[DFT (r2SCAN)] MnCuGa (space group Imma), (301) surface: E_vac − EF = 4.36 eV
[DFT (r2SCAN)] Ti2Mn3Ge (space group P63/mmc), (21-30) surface: E_vac − EF = 3.87 eV
[DFT (r2SCAN)] (111)-oriented La3Tl surface (space group No. 221): E_vac − EF = 3.12 eV
[DFT (r2SCAN)] Co2TaGa (space group Fm-3m), (331) surface: E_vac − EF = 4.56 eV
[DFT (r2SCAN)] (110)-oriented BaPt5Ge2 surface (space group No. 71): E_vac − EF = 3.62 eV
[DFT (r2SCAN)] Co2N (space group Pnnm), (211) surface: E_vac − EF = 4.58 eV
[DFT (r2SCAN)] (001)-oriented Li4RuH5 surface (space group No. 87): E_vac − EF = 2.85 eV
[DFT (r2SCAN)] (131)-oriented Sc2TiN3 surface (space group No. 12): E_vac − EF = 2.40 eV
[DFT (r2SCAN)] SrPd2In (space group P63/mmc), (0001) surface: E_vac − EF = 2.08 eV
[DFT (r2SCAN)] (100)-oriented half-Heusler ScAuSn surface: E_vac − EF = 3.87 eV
[DFT (r2SCAN)] (21-1)-oriented TiV5 surface (space group No. 12): E_vac − EF = 3.69 eV
[DFT (r2SCAN)] (11-22)-oriented ScNi5 surface (space group No. 191): E_vac − EF = 4.25 eV
[DFT (r2SCAN)] (112)-oriented FeNi5P surface (space group No. 123): E_vac − EF = 4.98 eV
[DFT (r2SCAN)] (0001)-oriented Ca2Al3Si surface (space group No. 166): E_vac − EF = 2.83 eV
[DFT (r2SCAN)] HfNbInC (space group P63mc), (10-10) surface: E_vac − EF = 3.97 eV
[DFT (r2SCAN)] CaPt2B (space group P6222), (11-22) surface: E_vac − EF = 3.81 eV
[DFT (r2SCAN)] (012)-oriented Zr2ZnAs surface (space group No. 11): E_vac − EF = 3.96 eV
[DFT (r2SCAN)] (101)-oriented Mn2Al13 surface (space group No. 2): E_vac − EF = 4.20 eV
[DFT (r2SCAN)] (102)-oriented Li2Ta3N5 surface (space group No. 12): E_vac − EF = 2.97 eV
[DFT (r2SCAN)] (001)-oriented Ti5CuSb2 surface (space group No. 140): E_vac − EF = 3.53 eV
[DFT (r2SCAN)] Ni2GeP (space group Pbcm), (011) surface, no spin: E_vac − EF = 4.97 eV
[DFT (r2SCAN)] HfV2Ga4 (space group I4/mmm), (112) surface: E_vac − EF = 4.45 eV
[DFT (r2SCAN)] (112)-oriented Sc2Pt surface (space group No. 62): E_vac − EF = 3.52 eV
[DFT (r2SCAN)] (11-20)-oriented Zr5TiN6 surface (space group No. 193): E_vac − EF = 3.19 eV